ferroelectric LiTaO3, Mn-for-Li substitution / DD-RSH-CAM (remark: this charge state isn't settled) / distance from the Mn atom to its nearest neighbour, O (charge +3): 1.89 Å / displacement of the Mn atom from the lattice site (charge +3): 0.31 Å / distance from the Mn atom to its nearest neighbour, O (charge +2): 1.94 Å / displacement of the Mn atom from the lattice site (charge +2): 0.20 Å / distance from the Mn atom to its nearest neighbour, O (charge +1): 2.08 Å / displacement of the Mn atom from the lattice site (charge +1): 0.05 Å
HfZrO4 (Cmmm), interstitial Mn / HSE06 hybrid DFT / distance from the Mn atom to its nearest neighbour, O (charge -3): 2.00 Å
bixbyite Dy2O3, Mn-for-Dy substitution, site 8a, first coordination shell 6 × O, average site–O distance 2.28 Å / HSE06 hybrid DFT (remark: this charge state isn't settled) / distance from the Mn atom to its nearest neighbour, O (charge 0): 2.01 Å / displacement of the Mn atom from the lattice site (charge 0): 0.00 Å / distance from the Mn atom to its nearest neighbour, O (charge -1): 2.27 Å / displacement of the Mn atom from the lattice site (charge -1): 0.00 Å
MgAl2O4 spinel (Fd-3m), Mn on Mg's site / HSE06 hybrid DFT / distance from the Mn atom to its nearest neighbour, O (charge 0): 1.99 Å / displacement of the Mn atom from the lattice site (charge 0): 0.00 Å